First-principles data

[RPBE on r2SCAN geometries] AlSb (F-43m), recoiling Al atom, bonded to 4 Sb, 144-atom cell at 0 K, kicked along [-1 -0.72 0.65], 11° from pointing at a bonded neighbour, on a line that passes 0.5 Å from the Sb atom 2.6 Å ahead, one trajectory after a recoil of 18.8 eV (remark: not checked against measurements): excess potential energy ΔE_pot over the pristine lattice at the trajectory's highest-energy snapshot = 14.67 eV
[r²SCAN] orthorhombic IrSi (iridium monosilicide) (Pnma, #62), Os substitutional on Ir: partial charge on osmium from Bader analysis = -0.97 e, magnetic moment on the Os atom = 0 μB, Ω_rel = -0.3 Å3, closest Os-Si contact = 2.44 Å, closest Os-Ir contact = 2.85 Å
[r²SCAN] Cu2O (Pn-3m), Zn on Cu's site next to Zn on Cu's site, in its lowest form at each charge (remark: not checked against measurements): V_rel (q = 0) = 2.7 Å3, min. slope of formation energy vs. (001) biaxial tensile strain across orientational variants of the defect, charge 0 = -36 meV/%, maximum dE_f/dε over defect orientations for biaxial tensile strain in the (001) plane, charge state 0 = 10 meV/%, dE_f/dε for uniaxial stress ∥ [110] (ε > 0 in tension, q = 0, min. over orientations) = -29 meV/%, dE_f/dε for uniaxial stress ∥ [110] (ε > 0 in tension, q = 0, max. over orientations) = 15 meV/%
[harmonic transition-state theory on optB88-vdW//rev-vdW-DF2] surface reaction SiN(CH3)2(ads) → N(CH3)2(ads) + Si(ads) on Ti5Si3(0001) with mixed Si/Ti termination (remark: the same calculation in rev-vdW-DF2 missed its lab check on barriers; the program warned about an electronic state): log10 of the forward rate constant in s⁻¹ at 200 °C = 3.2, log10 of the forward rate constant in s⁻¹ at 300 °C = 5.0, log10 of the forward rate constant in s⁻¹ at 400 °C = 6.3, log10 of the backward rate constant in site⁻¹ s⁻¹ at 300 °C and unit coverages = 3.1
[r2SCAN ΔSCF on r2SCAN+rVV10 geometries] bare (0001)-oriented cobalt surface, Cl atom (bonded to 3 Co of the surface) of the adsorbed product of the step TiCl4 → TiCl3* + Cl*, surface coverage 1.19 nm⁻² (remark: not checked against measurements; the product may have lower forms): ΔBE(Cl 2p3/2) vs. Cl bonded to Ti in TiCl4(g) (adsorbate-free surface work function Φ added) = -2.38 eV, Cl 2p3/2 BE shift, initial-state part (adsorbate-free surface WF added, reference: Cl bonded to Ti in gas-phase TiCl4) = 0.28 eV, electronic relaxation part of the work-function-corrected chlorine 2p3/2 XPS shift vs. Cl attached to Ti in TiCl4 vapour (Φ of the adsorbate-free surface added) = -2.66 eV
[RPBE on r2SCAN geometries] orthorhombic TiSi2 (titanium disilicide) (Cmcm, #63), Sc substitutional on Ti (remark: not checked against measurements): Sc impurity formation energy, referenced to bulk Sc and bulk Ti = 0.19 eV
[r²SCAN] amorphous indium gallium zinc oxide with an atomic ratio of In:Ga:Zn = 2:1:2, O atom (bonded to 2 In and 2 Zn; to 1 In and 2 Zn without the defect; 2.72 Å from the defect) at interstitial H (charge -1; as H on metal; nearest metals Zn at 1.7 Å, Zn at 1.7 Å, In at 3.2 Å, In at 3.2 Å and Zn at 3.5 Å) (remark: not checked against measurements; a learned potential made the glass; usually not the lowest form at this charge; without the cell's charged background, about 0.2 eV higher per unit of positive charge; with the core hole its sign may differ): initial-state ΔBE(O 1s) vs. the O mean in the defect-free film = -0.20 eV, initial-state O 1s core-level shift (CLS) from the same atom's binding energy in the pristine structure = 0.28 eV
[RPBE//rev-vdW-DF2] surface reaction (CH3)3CNH2_ads → CH3C(CH2)(CH3)NH2_ads + H_ads on Ru(0001) with 2.0 × 10¹⁴ cm⁻² of preadsorbed CH2CHCHCH2, surface cell area 1.02 nm²: ΔΔE_TS (covered − clean, each vs. gas phase) = 0.77 eV